First-principles data

silicon (Si), Se at a substitutional site complexed with Sn at a substitutional site (Se_{Si}–Sn_{Si}), overall spin moment 1 μB when the defect charge is +1, 0 μB when it is 0 by r2SCAN → configuration coordinate displacement ΔQ for the +1/0 transition 0.33 amu^½ Å, maximum atomic displacement between charge states +1 and 0 0.02 Å
the reaction Rh(EtCp)(cod)* → Rh(cod)* + (EtCp)* on Rh(111) precovered with 5.7 CO per nm², 1.57 nm² cell, cod: 1,5-cyclooctadiene by rev-vdW-DF2 (remark: this method missed its lab check on clean surfaces' barriers; the saddle is mainly another motion than the bond's breaking) → reaction barrier measured from the adsorbed reactant 0.30 eV
Nb4N3 [I4/mmm], Si migration by the vacancy mechanism, on Nb's site, paired with a vacancy of Nb by RPBE on r2SCAN geometries (remark: not checked against measurements) → vacancy–solute binding energy, positive for attraction 0.69 eV
InN (space group P63mc) with 1.39% Te occupancy of the N sites (4.5×10²⁰ Te atoms per cm³), neutral dopants on a regular lattice, r2SCAN cell of the dopant-free crystal by r2SCAN (remark: not checked against measurements) → average linear lattice strain if the cell were allowed to relax 0.428 %, lattice strain Δc/c₀ at zero stress 0.494 %, in-plane lattice strain (⊥ c) on relaxing the cell 0.394 %, Δa/a per unit doping concentration 9.60 Å^3
unsupported 8-cation-layer Hf0.5Zr0.5O2 (101) slab cleaved from the centrosymmetric orthorhombic Pbcn phase, Miller indices referred to a 4.9 × 5.7 × 5.2 Å cell, alternating Hf and Zr planes, 2 H2O adsorbed per 41 Å² cell on each surface by r2SCAN+rVV10 (remark: not checked against measurements) → E(parent bulk) − E(monoclinic P21/c bulk) 131.9 meV per cation
(110) ZnF2 surface, reaction Zn* + 2 F* + CF3COOH(g) → Zn vacancy + ZnF(CF3COO)(g) + HF(g) at a top Zn atom (originally bonded to 5 F), cell area 1.65 nm² by ωB97M-V//r2SCAN+rVV10 (remark: r2SCAN+rVV10 missed its lab check on which materials etch) → overall reaction energy per atom removed 3.72 eV
wurtzite GaN [P63mc], Ru on Ga's site, charge -1, spin 2, about Cs symmetry, nucleus: Ga with 4 N at 1.91 to 1.96 Å, 3.22 Å from the atom with the most spin, mean of 4 alike by HSE06 (remark: the ground state is unsure) → C_Q(⁶⁹Ga) -11.0 MHz, quadrupolar asymmetry parameter η_Q 0.17, atomic spin population (Voronoi partitioning) 0.016 electrons, s-orbital spin population in the atom's PAW sphere 0.003 electrons, l = 1 component of the spin population in the atom's PAW sphere 0.004 electrons, d-orbital spin population in the atom's PAW sphere 0.005 electrons
zinc blende Si0.5Ge0.5, substitutional Co impurity at the Si site (Co_{Si}), an ordered alloy, charge 0, spin 1/2, about C3v symmetry, nucleus: Si with 4 Ge at 2.40 to 2.41 Å, 3.89 Å from the atom with the most spin, mean of 6 alike by r2SCAN on HSE06 geometries (remark: may be spin-contaminated; the isotropic part lacks core polarization) → isotropic ²⁹Si hyperfine parameter A_iso 2.62 MHz, axial spin-dipolar term b of the ²⁹Si A-tensor (A∥ = a_iso + 2b) 2.00 MHz
Si dangling bond back-bonded to two Si and one O near the HfSiO4/Si(001) interface, 0.7 Å into the Si from interface 1, the upper (001) face of Si against HfSiO4, total charge +1, reaction: Si-H + H in a bond of the channel → bare Si + H2 by r2SCAN + transition-state theory with a kT/h prefactor (remark: one path at one site in one model; the same calculation in HSE06 missed its lab check) → log10 of the ZPE-corrected reverse rate constant in s⁻¹ at 125 °C 4.9, log10 of the ZPE-corrected reverse rate constant in s⁻¹ at 400 °C 8.4
IGZO (InGaZnO4) [P2/m], substitutional W impurity at the In site complexed with a vacant In site (W_{In}–Va_{In}), Ga and Zn ordered in rows, charge -1, spin 1/2, on the In site with 6 O at a mean 2.19 Å and the In site with 6 O at a mean 2.19 Å, about C1 symmetry, nucleus: O with 1 W at 2.03 Å, 1 Zn at 2.03 Å and 2 In at 2.21 to 2.27 Å, 2.03 Å from the atom with the most spin by PBEsol on HSE06 geometries (remark: sensitive to the k-mesh) → ¹⁷O isotropic hyperfine coupling constant -6.33 MHz, anisotropic ¹⁷O hyperfine coupling constant b (A∥ = a + 2b) -4.83 MHz, ¹⁷O NQCC -0.66 MHz, atomic spin population (Voronoi partitioning) 0.048 electrons
the reaction Ni(acac)2(g) + Si2H6(g) → Ni(s) + 2 SiH3OC(CH3)(CHC(CH3)(O))(g), acac: acetylacetonate by r2SCAN+rVV10//rev-vdW-DF2 (remark: this method missed its lab check, putting depositions too far uphill) → electronic energy change of the reaction, ΔE -0.87 eV, Gibbs free energy of reaction at 200 °C and 1 bar partial pressure of each gas -0.93 eV, Gibbs free energy of reaction at 300 °C and 1 bar partial pressure of each gas -0.94 eV, Gibbs free energy of reaction at 400 °C and 1 bar partial pressure of each gas -0.96 eV
amorphous In-Ga-O with In:Ga = 2:1, O atom (bonded to 3 In and 1 Ga; 2.54 Å from the defect) at an O vacancy holding two H (charge 0; as two H on metals; the missing O was bonded to 2 In and 1 Ga; nearest metals Ga at 1.9 Å, In at 2.0 Å, In at 2.1 Å, In at 3.4 Å and In at 3.8 Å) by r2SCAN (remark: not checked against measurements; a learned potential made the glass; the structure isn't a minimum in HSE06; includes a lasting rearrangement of the glass; with the core hole its sign may differ) → initial-state O 1s core-level shift (CLS) from the mean O binding energy in the defect-free film 0.40 eV, initial-state ΔBE(O 1s) vs. the same atom without the defect 0.04 eV
amorphous In-Ga-Zn oxide (In:Ga:Zn = 2:1:3), O atom (bonded to 2 In and 2 Zn at 1.98 to 2.23 Å), defect-free, quenched sample 3 by HSE06 on r2SCAN geometries (remark: such values missed their lab check; a learned potential made the glass) → ¹⁷O NMR quadrupolar coupling parameter C_Q -2.79 MHz
fluorinated anatase TiO2(101), with 5.2 terminal F and 5.2 bridging F per nm², after adsorbing 5.2 HF per nm², removal of one surface atom as H2O(g), cell area 1.16 nm² by r2SCAN+rVV10 (remark: not checked against measurements; a rebuilt layer, which a real surface needn't reach; an upper bound) → removal energy at the easiest site found, with any ligands taken from the surface 2.84 eV
4H-silicon carbide [P63mc], substitutional vanadium impurity at the Si site complexed with a vacant Si site, lowest-energy configuration for each charge state by HSE06 (remark: the spin is unsure; not checked against measurements) → minimum eigenvalue of the elastic dipole tensor P(q = -3), electron chemical potential at the VBM (positive for a defect that expands the host) 6.7 eV, middle of the three eigenvalues of the elastic dipole P, charge state q = -3, Fermi level pinned at the VBM, P > 0 for expansion 10.7 eV, highest principal component of the elastic dipole tensor, P_max (charge state -3, Fermi level at the valence band maximum, positive for expansion of the host) 13.7 eV
HCl adsorbed on the mixed cobalt/silicon-terminated (100) face of CoSi already covered with 15.4 hydrogen atoms per square nanometer, A = 1.17 nm² by rev-vdW-DF2 (remark: this method missed its lab check on clean surfaces) → E_ad (negative = bound) -0.30 eV
WOCl4 + PH3 → WO(PH2)Cl3 + HCl (gas-phase protonolysis) by transition-state theory with Eckart tunneling on PBE0-D3(BJ)//ωB97X-D3(BJ) (remark: the same calculation in ωB97M-V missed its lab check on rates) → decadic logarithm of the reaction rate constant in cm³ per molecule per second at 100 °C in the high-pressure limit -21.5, decadic logarithm of the reaction rate constant in cm³ per molecule per second at 200 °C in the high-pressure limit -19.8, decadic logarithm of the reaction rate constant in cm³ per molecule per second at 300 °C in the high-pressure limit -18.6, decadic logarithm of the reaction rate constant in cm³ per molecule per second at 400 °C in the high-pressure limit -17.8
sixfold-coordinated site on ScF3(100), ligand transfer F* + HCl → Cl* + HF, which hands Cl to a top Sc atom (originally bonded to 6 F), cell area 1.62 nm² by HSE06-D3(BJ)//r2SCAN+rVV10 (remark: r2SCAN+rVV10 missed its lab check on barriers; a barrierless path may exist; a higher saddle may lie on the way; a lower path may exist) → activation energy E_a, referenced to the adsorbed state 0.03 eV, transition state energy with respect to the separated reactants -0.20 eV, reverse activation barrier relative to the adsorbed products 0.88 eV
solution-phase oxidation by HO2⁻ of the Si–Si linkage in Si(SiH3)F2–SiH3 (a cluster mimicking silicon, with water as solvent), 1 M etchant, +4 explicit H2O, multi-step oxidation by LC-ωPBE-D3(BJ)/SMD//B3LYP-D4 (remark: this method missed its lab check) → Gibbs free energy of the reactant complex relative to the separated reactants at 25 °C 21.4 kJ/mol, Gibbs free energy of the intermediate (adduct) relative to the separated reactants at 25 °C -42.6 kJ/mol, Gibbs free energy of TS2 (Si–O formation, Si–Si and O–O cleavage, H transfer) relative to the separated reactants at 25 °C 6.8 kJ/mol, product-complex free energy at 25 °C, referenced to the free reactants -583.3 kJ/mol
amorphous Si3N4 surface terminated with 4.3 NH2 and 4.3 NH per nm², etch step (*N)3SiF + HF(g) → (*N)2SiF2 + *NH (HF breaking the Si-N back bond, with a neighbouring group of the surface as the proton's relay), attack on the 1.74 Å bond of the Si with pre-reaction bonds to F (1.61 Å) and N (1.74, 1.74, 1.75 Å), in a cell of 1.16 nm² by HSE06-D3(BJ)//r2SCAN+rVV10 (remark: r2SCAN+rVV10 missed its lab check on barriers; a higher saddle may lie on the way; a proton is already shared or passed in the adsorbed state; its edge-sharing tetrahedra may be unusually reactive; one patch of a glass that a learned potential made; one site of one small amorphous model; the saddle covers only a later part of the step; the surface is metastable, as it has a lower form) → forward barrier from the adsorbed state 1.99 eV
pristine Pd(111), C atom (in CH3; bonded to 3 H, and to Pd of the surface; one of 2 alike) of reacted GaMe3 (split into CH3Ga (on Pd) and 2 × CH3 (on Pd)), adsorbed at a surface density of 0.95 × 10¹⁴ per cm² by PBEsol ΔSCF on r2SCAN+rVV10 geometries (remark: its lab check passed, but had no case like this; other products may be lower) → C 1s binding energy (referenced to the Fermi level, calibrated to one measured line) 282.92 eV
H2 on Al/Rh-terminated RhAl(110) with 3.0 preadsorbed N(CH3)2 per nm², A = 1.01 nm² by rev-vdW-DF2 (remark: it may split as it lands) → total net Bader charge summed over the adsorbate atoms -0.07 e, ΔΦ_ads -0.19 eV, highest unscaled harmonic adsorbate frequency ω_max 2226 cm^-1
monoclinic zirconia, substitutional Cl impurity at the O site (Cl_{O}), 3-fold Zr-coordinated O site, mean distance 2.09 Å, total magnetic moment 1 μB for q = +2 and 0 μB for q = +1 by HISS (remark: one charge is never the lowest (negative U); from an extrapolated curve; such barriers missed their lab check, and real ones can be far lower) → electron capture barrier from Marcus theory (initial charge state +2) 2.49 eV
gas-phase dissociation Ti(CH2Ph)Cl3⁻ → Ti(CH2Ph)Cl2⁻ + Cl by ωB97M-V//ωB97X-D3(BJ) (remark: not checked against measurements) → dissociation energy (T = 0 K) 4.79 eV
OH⁻-mediated Ta–O bond scission in the Ta2O5 model cluster TaO(OH)2-OTaO(OH)2 in water, 2 more waters included explicitly, 1 mol dm⁻³ etchant, proceeds by hydrolysis by r2SCAN-D4/SMD//B3LYP-D4 (remark: this method missed its lab check; in ωB97M-V/SMD it lies below a neighboring minimum, so is no barrier from that side; includes the metal's uptake of water; the metal may hold too few waters; forms with a further bridge, which can be much lower, were left out) → ΔG(TS) relative to separated reactants (Ta–O bond breaking, H transfer, 25 °C) -77.2 kJ/mol
oxygen vacancy (V_O) in amorphous indium gallium oxide with In:Ga = 1:1, 180-atom supercell, sample 1 by HISS + transition-state theory with r2SCAN prefactors (remark: a learned potential made the glass; not checked against measurements) → log10 of the diffusion prefactor in cm²/s (charge +2, 100 to 400 °C) -2.6
S adatom on the mixed Si/Ti-terminated Ti5Si3(0001) surface, 2.1 sulfur atoms per square nanometre, energetically most favourable site by rev-vdW-DF2 → greatest distance moved by a host atom 0.16 Å, host-lattice strain energy 0.26 eV
(111) SrF2 surface, reaction Sr* + en(g) → Sr(en)* (en = ethylenediamine) at a top Sr atom (originally bonded to 7 F), cell area 1.29 nm² by RPBE//r2SCAN+rVV10 (remark: not checked against measurements) → ΔE_uptake of the ligand -0.16 eV
trinickel aluminide (Ni3Al) [Pm-3m], N at an interstitial site (N_{i}), p(N2) = 1 bar, compound formation neglected by r2SCAN+rVV10 on rescaled r2SCAN geometries (remark: not checked against measurements; run without spin, though r2SCAN would give the crystal moments; beyond the dilute limit, so only a formal value) → log₁₀ solubility of N (N/host atomic ratio) at 100 °C -0.3
molybdenum (Mo) [Im-3m], Ti_Mo–Cl_Mo defect pair, supercell with 108 lattice sites by r2SCAN (remark: not checked against measurements; only an order of magnitude, with no vibrational entropy) → log₁₀ K_eq for the pairing reaction X + Y ⇌ XY at 100 °C (dilute limit, concentrations normalized per host atom) 3.3, log₁₀ K_eq for the pairing reaction X + Y ⇌ XY at 400 °C (dilute limit, concentrations normalized per host atom) 2.1
In diffusion along the coincidence interface of Rh(111) with Ti-terminated TiN(111), matched at 16:13 surface cells, rotated by 13.9°, TiN strained by -0.4% and -0.4% by PBEsol (remark: the same calculation in r2SCAN missed its lab check; an idealized interface; metastable, as the host can rebuild around the defect) → E_a along [-101], with any defect formation energy included 3.38 eV, E_a along [1-21], with any defect formation energy included 3.38 eV, minimum activation energy over directions, referenced to bulk diffusion -0.39 eV, activation enthalpy of s·δ·D_gb relative to volume diffusion, lowest-energy direction -0.65 eV
the gas-phase ion-pair formation e⁻ + Ti(MeCp)H3 → Ti(MeCp)H2⁺ (rearranged) + H⁻ + e⁻ by CCSD(T)//ωB97X-D3(BJ) (remark: not checked against measurements; some of this molecule's thresholds have a large triples correction) → 0 K thermochemical limit for the reaction 8.25 eV